DFT results

Task: estimate the N12 result for a neutral Cl vacancy (site 1 of 2) in Cs2NiCl5 (I4mm) (32-atom cell).
Answer: net spin moment of the cell 2.938 μB and largest spin moment on one atom 0.669 μB

Q: What does LDA give for a C-for-N substitution (C_N) in Zn4P6N12Se (I-43m, No. 217) (substitution level 1/24)?
A: The net spin moment of the cell is 1 μB and the largest spin moment on one atom is 0.704 μB.

Task: estimate the PBEsol+SOC result for a Fe-for-Mn substitution (Fe_Mn) in kutnahorite (MnCaC2O6) (substitution level 1/4).
Answer: net spin moment of the cell 19 μB, largest spin moment on one atom 4.487 μB and largest orbital moment on one atom, in size 0.620 μB

Q: What does r2SCAN+D3(BJ)-ATM give for a Se-for-N substitution (Se_N) (3-fold site) in CaN6 (Fddd, No. 70) (Se doping level: 2.08%)?
A: The net spin moment of the cell is 1 μB and the largest spin moment on one atom is 0.189 μB.

Q: What does PBEsol give for a neutral native Cu interstitial (Cu_i) in H2CuFe2As2O10 (P-1, No. 2) (supercell of 34 atoms) (remark: not the ground state; doubtful)?
A: The net spin moment of the cell is 19 μB and the largest spin moment on one atom is 3.800 μB.

Task: estimate the PBEsol result for a P-for-O substitution (P_O) (3-fold site) in tilasite (MgCaAsO4F) (P doping level: 12.5%).
Answer: net spin moment of the cell 1 μB and largest spin moment on one atom 0.382 μB

Q: What does r2SCAN+D3(BJ)-ATM give for P substituting for S (site 3 of 4) in Rb2AgAsS4 (P-1) (1 in 16)?
A: The net spin moment of the cell is 1 μB and the largest spin moment on one atom is 0.329 μB.

Task: estimate the r2SCAN result for a Zr-for-vanadium substitution (Zr_V) in VCuMgO4 (Cmcm, No. 63) (substitution level 1/4).
Answer: net spin moment of the cell 1 μB and largest spin moment on one atom 0.258 μB

Q: What does r2SCAN give for Ir substituting for Mg in wurtzite MgTe (P63mc) (6.25% Ir)?
A: The net spin moment of the cell is 3 μB and the largest spin moment on one atom is 1.617 μB.

Q: What does PBEsol+SOC give for a Fe-for-In substitution (Fe_In) in InAgTe2 (I-42d, No. 122) (substitution level 1/10) (remark: doubtful: the moment doesn't fit the electron count, so bands are partly filled on this k-mesh)?
A: The net spin moment of the cell is 4.493 μB, the largest spin moment on one atom is 3.278 μB and the largest orbital moment on one atom, in size is 0.164 μB.

Task: estimate the r2SCAN result for a Ge-for-As substitution (Ge_As) in ordered AlP0.5As0.5 (P-4m2, No. 115) (substitution level 1/8) (remark: doubtful).
Answer: net spin moment of the cell 0.329 μB and largest spin moment on one atom 0.083 μB

Task: estimate the PBEsol+SOC result for Co substituting for Ga in CaGaAlS4 (C2/c) (1 in 6).
Answer: net spin moment of the cell 3.996 μB, largest spin moment on one atom 2.369 μB and largest orbital moment on one atom, in size 0.088 μB

Task: estimate the r2SCAN result for a Cl-for-O substitution (Cl_O) (site 1 of 3) in Pb2NaO6I (P21/c, No. 14) (substitution level 1/24).
Answer: net spin moment of the cell 1 μB and largest spin moment on one atom 0.167 μB

Task: estimate the LDA result for a Sb-for-S substitution (Sb_S) (site 1 of 8) in SnZr2HfS8 (P3m1, No. 156) (substitution level 1/24) (remark: doubtful: the moment doesn't fit the electron count, so bands are partly filled on this k-mesh).
Answer: net spin moment of the cell 0.750 μB and largest spin moment on one atom 0.116 μB

Q: What does r2SCAN+D4 give for a Hg-for-In substitution (Hg_In) in delafossite InAgO2 (substitution level 1/7) (remark: doubtful)?
A: The net spin moment of the cell is 1 μB.

Q: What does r2SCAN give for an Au-for-Zn substitution (Au_Zn) in ZnCd2S2Se (Cm, No. 8) (substitution level 1/5)?
A: The net spin moment of the cell is 0.999 μB and the largest spin moment on one atom is 0.252 μB.